Computed values

Task: estimate the r2SCAN with half a core hole result for an O atom (neighbours Ga at 1.79 Å (which has 4 O), Ga at 1.82 Å (4 O), In at 2.55 Å (4 O); 2.3 Å from the defect) at an O vacancy (charge 0; the missing O was bonded to 2 In and 1 Ga; nearest metals In at 1.0 Å, In at 2.2 Å, Ga at 2.9 Å, Ga at 3.4 Å and Zn at 3.7 Å) in amorphous InGaZnO4 cooled from the melt at 270 K/ps (1 eV broadening, energy scale calibrated to ZnO's measured peak) (remark: such values missed their lab check; a learned potential made the glass; the structure isn't a minimum in HSE06).
Answer: onset energy of the oxygen K-edge NEXAFS spectrum at the 0.25 Mb level 532.07 eV, center of mass of the O K-edge XAS spectrum between 528 and 548 eV 538.82 eV, X-ray absorption peak energy E_p (O K edge, 1st of 4 peaks) 534.8 eV, absorption peak position E_peak at the O K edge (peak 2 of 4) 537.0 eV, O K-edge absorption peak energy (3rd of 4 peaks) 540.2 eV and O K-edge NEXAFS peak position (4th of 4) 543.0 eV

Q: What does LAK with a full core hole on r2SCAN geometries give for an O atom (neighbours Ga at 1.85 Å (which has 4 O), Zn at 1.91 Å (4 O), In at 2.15 Å (6 O)) in amorphous In-Ga-Zn oxide (In:Ga:Zn = 1:2:1) (defect-free, quenched sample 1, 1 eV broadening, energy scale calibrated to ZnO's measured peak) (remark: such values missed their lab check; a learned potential made the glass)?
A: The onset energy of the oxygen K-edge NEXAFS spectrum at the 0.25 Mb level is 532.41 eV, the center of mass of the O K-edge XAS spectrum between 528 and 548 eV is 538.17 eV, the X-ray absorption peak energy E_p (O K edge, 1st of 3 peaks) is 534.1 eV, the absorption peak position E_peak at the O K edge (peak 2 of 3) is 536.0 eV and the O K-edge absorption peak energy (3rd of 3 peaks) is 543.5 eV.

Q: What does LAK with a full core hole on r2SCAN geometries give for an O atom (neighbours In at 2.07 Å (which has 5 O), In at 2.17 Å (6 O), In at 2.24 Å (6 O); 2.66 Å from the defect) at an O vacancy (charge +2; the missing O was bonded to 4 In; nearest metals In at 2.1 Å, In at 2.2 Å, In at 2.3 Å, In at 2.7 Å and In at 3.5 Å) in a-In2O3 (1 eV broadening, energy scale calibrated to ZnO's measured peak) (remark: such values missed their lab check; a learned potential made the glass; the structure isn't a minimum in HSE06; includes a lasting rearrangement of the glass)?
A: The onset energy of the oxygen K-edge NEXAFS spectrum at the 0.25 Mb level is 530.71 eV, the center of mass of the O K-edge XAS spectrum between 528 and 548 eV is 538.16 eV, the X-ray absorption peak energy E_p (O K edge, 1st of 4 peaks) is 533.2 eV, the absorption peak position E_peak at the O K edge (peak 2 of 4) is 535.7 eV, the O K-edge absorption peak energy (3rd of 4 peaks) is 538.6 eV and the O K-edge NEXAFS peak position (4th of 4) is 541.0 eV.

Task: estimate the r2SCAN with half a core hole result for the O atom (of those within 4 Å) whose 1s level changes most at an O vacancy (charge 0) in amorphous In-Zn oxide (In:Zn = 1:3) (remark: such values missed their lab check; a learned potential made the glass; most sites may ionize in a larger cell; some sites aren't minima in HSE06; some sites include a lasting rearrangement of the glass).
Answer: average oxygen K-edge X-ray absorption threshold of 16 sites, taken where the cross section reaches 0.25 Mb with 1 eV broadening and calibration against the measured peak of ZnO 531.27 eV, lowest O K-edge XAS onset energy among 16 sites (at a cross section of 0.25 Mb, broadened by 1 eV, aligned to the experimental ZnO peak) 530.61 eV, maximum O K-edge absorption onset over 16 sites (cross-section threshold 0.25 Mb, 1 eV broadening, calibrated to the measured ZnO peak) 532.31 eV, spread (1 s.d.) of the X-ray absorption onset at the oxygen K edge among 16 sites 0.44 eV, photon energy at which the O K-edge cross-section first reaches 0.25 Mb, averaged over the 3 sites bonded to 3 In and 1 Zn (1 eV broadening, calibrated to the measured ZnO peak) 530.96 eV and photon energy at which the O K-edge cross-section first reaches 0.25 Mb, averaged over the 8 sites bonded to 1 In and 3 Zn (1 eV broadening, calibrated to the measured ZnO peak) 531.17 eV

Task: estimate the r2SCAN with half a core hole result for an O atom (of a hydroxyl; neighbours In at 2.13 Å (which has 6 O), In at 2.13 Å (5 O); H at 0.982 Å; 0.98 Å from the defect) at interstitial H (charge +1; as a hydroxyl; nearest metals Ga at 2.4 Å, In at 2.7 Å, In at 2.8 Å, Ga at 3.1 Å and Ga at 3.3 Å) in non-crystalline In-Ga oxide of metal composition In:Ga = 1:1 (1 eV broadening, energy scale calibrated to ZnO's measured peak) (remark: such values missed their lab check; a learned potential made the glass).
Answer: onset energy of the oxygen K-edge NEXAFS spectrum at the 0.25 Mb level 533.31 eV, center of mass of the O K-edge XAS spectrum between 528 and 548 eV 540.04 eV, X-ray absorption peak energy E_p (O K edge, 1st of 3 peaks) 534.9 eV, absorption peak position E_peak at the O K edge (peak 2 of 3) 537.6 eV and O K-edge absorption peak energy (3rd of 3 peaks) 540.7 eV

Task: estimate the r2SCAN with a full core hole result for the mean spectrum of 8 random O atoms in amorphous indium gallium zinc oxide with an atomic ratio of In:Ga:Zn = 3:1:2 (defect-free, quenched sample 3, 1 eV broadening, energy scale calibrated to ZnO's measured peak) (remark: such values missed their lab check; a learned potential made the glass).
Answer: onset energy of the oxygen K-edge NEXAFS spectrum at the 0.25 Mb level 531.84 eV, center of mass of the O K-edge XAS spectrum between 528 and 548 eV 538.47 eV and E_peak of the O K-edge absorption (single peak) 533.7 eV

Task: estimate the r2SCAN with half a core hole result for an O atom (of a hydroxyl; neighbours In at 2.23 Å (which has 6 O), In at 2.25 Å (6 O), In at 2.36 Å (6 O); H at 0.989 Å; 0.99 Å from the defect) at interstitial H (charge +1; as a hydroxyl; nearest metals In at 2.6 Å, In at 2.7 Å, In at 2.8 Å, In at 2.9 Å and In at 3.0 Å) in amorphous In-Ga oxide (In:Ga = 3:1) (1 eV broadening, energy scale calibrated to ZnO's measured peak) (remark: such values missed their lab check; a learned potential made the glass; includes a lasting rearrangement of the glass).
Answer: onset energy of the oxygen K-edge NEXAFS spectrum at the 0.25 Mb level 532.94 eV, center of mass of the O K-edge XAS spectrum between 528 and 548 eV 539.90 eV, X-ray absorption peak energy E_p (O K edge, 1st of 2 peaks) 534.7 eV and absorption peak position E_peak at the O K edge (peak 2 of 2) 539.4 eV

Task: estimate the r2SCAN with half a core hole result for an O atom (neighbours In at 2.01 Å (which has 5 O), In at 2.12 Å (5 O), In at 2.12 Å (6 O)) in non-crystalline In-Zn oxide of metal composition In:Zn = 1:1 (defect-free, quenched sample 4, 1 eV broadening, energy scale calibrated to ZnO's measured peak) (remark: such values missed their lab check; a learned potential made the glass).
Answer: onset energy of the oxygen K-edge NEXAFS spectrum at the 0.25 Mb level 531.29 eV, center of mass of the O K-edge XAS spectrum between 528 and 548 eV 538.20 eV, X-ray absorption peak energy E_p (O K edge, 1st of 3 peaks) 533.3 eV, absorption peak position E_peak at the O K edge (peak 2 of 3) 538.0 eV and O K-edge absorption peak energy (3rd of 3 peaks) 541.8 eV

Q: What does LAK with a full core hole on r2SCAN geometries give for an O atom (neighbours Ga at 1.87 Å (which has 4 O), In at 2.09 Å (5 O), In at 2.10 Å (4 O); 2.35 Å from the defect) at an O vacancy (charge 0; the missing O was bonded to 3 In; nearest metals In at 1.7 Å, In at 2.1 Å, In at 2.1 Å, In at 3.1 Å and In at 3.6 Å) in amorphous indium gallium zinc oxide with an atomic ratio of In:Ga:Zn = 10:1:1 (1 eV broadening, energy scale calibrated to ZnO's measured peak) (remark: such values missed their lab check; a learned potential made the glass)?
A: The onset energy of the oxygen K-edge NEXAFS spectrum at the 0.25 Mb level is 531.20 eV, the center of mass of the O K-edge XAS spectrum between 528 and 548 eV is 538.55 eV and the E_peak of the O K-edge absorption (single peak) is 534.3 eV.

Task: estimate the LAK with a full core hole on r2SCAN geometries result for an O atom (neighbours Ga at 1.81 Å (which has 4 O), Zn at 2.03 Å (5 O), Zn at 2.03 Å (5 O), In at 2.49 Å (6 O)) in amorphous indium gallium zinc oxide with an atomic ratio of In:Ga:Zn = 1:3:6 (defect-free, quenched sample 4, 1 eV broadening, energy scale calibrated to ZnO's measured peak) (remark: such values missed their lab check; a learned potential made the glass).
Answer: onset energy of the oxygen K-edge NEXAFS spectrum at the 0.25 Mb level 532.08 eV, center of mass of the O K-edge XAS spectrum between 528 and 548 eV 538.51 eV, X-ray absorption peak energy E_p (O K edge, 1st of 2 peaks) 533.9 eV and absorption peak position E_peak at the O K edge (peak 2 of 2) 539.7 eV

Q: What does LAK with a full core hole on r2SCAN geometries give for an O atom (neighbours Zn at 1.95 Å (which has 5 O), Zn at 1.99 Å (4 O), In at 2.10 Å (5 O), Zn at 2.12 Å (4 O)) in amorphous indium gallium zinc oxide with an atomic ratio of In:Ga:Zn = 1:1:2 (defect-free, quenched sample 3, 1 eV broadening, energy scale calibrated to ZnO's measured peak) (remark: such values missed their lab check; a learned potential made the glass)?
A: The onset energy of the oxygen K-edge NEXAFS spectrum at the 0.25 Mb level is 531.96 eV, the center of mass of the O K-edge XAS spectrum between 528 and 548 eV is 538.46 eV, the X-ray absorption peak energy E_p (O K edge, 1st of 3 peaks) is 534.4 eV, the absorption peak position E_peak at the O K edge (peak 2 of 3) is 539.3 eV and the O K-edge absorption peak energy (3rd of 3 peaks) is 545.8 eV.

Q: What does r2SCAN with a full core hole give for an O atom (neighbours Ga at 1.83 Å (which has 4 O), Ga at 1.91 Å (5 O), Ga at 1.93 Å (6 O)) in a-Ga2O3 (defect-free, quenched sample 2, 1 eV broadening, energy scale calibrated to ZnO's measured peak) (remark: such values missed their lab check; a learned potential made the glass)?
A: The onset energy of the oxygen K-edge NEXAFS spectrum at the 0.25 Mb level is 533.06 eV, the center of mass of the O K-edge XAS spectrum between 528 and 548 eV is 538.86 eV, the X-ray absorption peak energy E_p (O K edge, 1st of 3 peaks) is 534.8 eV, the absorption peak position E_peak at the O K edge (peak 2 of 3) is 538.8 eV and the O K-edge absorption peak energy (3rd of 3 peaks) is 541.8 eV.